First-principles data

SrCoGa5 in P4/mmm, Ge substituting for Ga (Ge_Ga) (12-fold site), 1 in 20
functional: rev-vdW-DF2
remark: doubtful: it includes the strain energy of another functional's geometry
substitutional energy: 0.00 eV

Mn2HfWO8 in Cmmm
functional: HSEsol
remark: not the ground state
calculated band gap Eg: 2.49 eV

La2Ir3ZnGe4 in C222, neutral vacant Ir site (Va_Ir) (5-fold site), 30-atom cell
functional: mBEEF
average DOS within approximately ±0.4 eV of the Fermi level: 0.517 states/eV per atom

Zr5NbC6 in C2/m
functional: DFT-HSE06
average DOS within approximately ±0.4 eV of the Fermi level: 0.145 states/eV per atom

Na2PdH6 in Fm-3m, (111) surface, 4.2 Å film
functional: r2SCAN-L
ionization potential: 5.81 eV

Mg2Cd5HgTe8 in Cm
functional: DD-r2SCANH
calculated largest Eg near the Fermi energy: 1.988 eV
calculated HOMO-LUMO gap: 1.988 eV

TaVMo, (100) film, about 8 Å thick (on the ordered crystal's own axes), with Nb for the outermost V
functional: rMS-RPBEl
average DOS within approximately ±0.2 eV of the Fermi level: 0.848 states/eV per atom

BaPd2Ag4 in I4/mmm, neutral vacant Ba site (Va_Ba), 28-atom cell, from the pure elements
functional: PET-MAD-S 1.6 (machine-learned potential)
defect formation enthalpy ΔHf: 2.26 eV

FeCo4Ni2 in R3m
functional: MEAM (force field)
atomic volume: 11.2 Å3/atom

TiMo2Si3Ge3 in C2
functional: DFT (LDA)
remark: doubtful: it includes the strain energy of another functional's geometry
formation energy: -0.43 eV atom⁻¹

CaScCuS2Te in Cmcm, neutral Te-on-Cu antisite defect (Te_Cu), 36-atom cell, from the pure elements
functional: DFT-HSE06
remark: doubtful: it includes the strain energy of another functional's geometry
defect formation enthalpy ΔHf: 4.09 eV

Li2ZnSiS4 in I-4, (100) surface, 5.5 Å film
functional: DFT-r2SCAN
conduction band minimum below the vacuum level: 2.80 eV